Computed values

Compound & Symmetry & Theory & Calculated bandgap [eV] \\
\hline
KBe2VF8 (potassium beryllium vanadium fluoride) & R-3, no. 148 & HSE06 & 3.82 \\
BaSrAl4O8 & P-31m & HSE06 & 6.19 \\